Computed values

gas-phase reaction InH2(NEtMe) → InH + HNEtMe
functional: r2SCAN-D4//PBE0-D3(BJ)
remark: not checked against measurements
reaction enthalpy at 298 K: 33.6 kJ/mol

regular Ge-O bond near the interface of GeO2 on Ge(001), 1.4 Å into the amorphous GeO2 from interface 1, total charge 0, reaction: Ge-O + HF → Ge-F + H-O
functional: HSE06 + transition-state theory with a kT/h prefactor
remark: one path at one site in one model; may include a change elsewhere in the stack; not checked against measurements
log10 of the zero-point-corrected reverse rate per second (at 125 °C): 5.2
log10 of the zero-point-corrected reverse rate per second (at 400 °C): 8.6

GaF$_{3}$(01$\bar{1}$2) (5-fold-coordinated site), reaction Ga(HCOO)* + F* + HCOOH(g) → Ga(HCOO)2* + HF(g) at a top Ga atom (originally bonded to 5 F), 2.01 nm² cell
functional: ωB97M-V//r2SCAN+rVV10
remark: not checked against measurements; a state may be metastable
reaction energy of the ligand's uptake: -0.38 eV

one In atom on free-standing graphene with a six-atom hole (one ring) whose 6 rim atoms each carry one F
functional: RPBE on r2SCAN+rVV10 geometries
remark: the same calculation in r2SCAN+rVV10 missed its lab check; may not be converged
energy relative to the free atom (at the transition state for passing through): 0.15 eV
energy relative to an adatom on the pristine sheet (at the transition state for passing through): 0.51 eV